Computed values

CaSrPb2S4 in P2/m / PET-MAD-S 1.6 (machine-learned potential) (remark: without LO-TO splitting) / highest zone-center phonon 259 cm-1
Zn2HgTe3 in Cm, Cm order / Stillinger-Weber (force field) / bulk modulus 52 GPa
Co2La2Mg in Cmmm, no spin / SCAN+rVV10 (remark: doubtful: it includes the strain energy of another functional's geometry) / energy relative to the ferromagnetic start 214.2 meV per Co atom
CuNiLa2Si4 in Amm2 / HSE06 / density of states within about 0.2 eV of the Fermi level 0.200 states/eV per atom
arsenic trisulfide in Pnma, on the lattice of As2Se3 / r²SCAN+rVV10 / electron effective mass 0.36 m_e
Al2In4PSb5 in P3m1 / r2SCAN / volume 32 Å³/atom
CrAs2 in Pnn2 / PBEsol+DMFT / largest lasting moment of a d shell in the paramagnet 2.639 μB / largest instantaneous moment of a d shell 3.011 μB
Al2Co in Fm-3m / HSE12s / calculated band gap 0.0 eV
FeCuBa2O3S in P4/nmm / MACE-MPA-0 (machine-learned potential) / elastic constant C44 42.04 GPa / Poisson's ratio (Hill average) 0.290 / longitudinal speed of sound in a polycrystal 4.872 km/s / transverse speed of sound in a polycrystal 2.650 km/s / elastic Debye temperature 342.9 K
SnCr2CdO6 in R3 / PBEsol / lowest optical phonon at the zone centre (negative if imaginary) 110.5 cm⁻¹
In2AlMnSr in P4/mmm / PBEsol (remark: not the ground state; doubtful) / elastic constant C33 166.1 GPa / elastic constant C44 14.03 GPa / Poisson's ratio (Hill average) 0.312 / longitudinal speed of sound in a polycrystal 4.307 km/s / transverse speed of sound in a polycrystal 2.250 km/s / elastic Debye temperature 262.5 K
C13H12N2O2 in P-1, at 3 GPa / DSH / calculated smallest direct gap 4.810 eV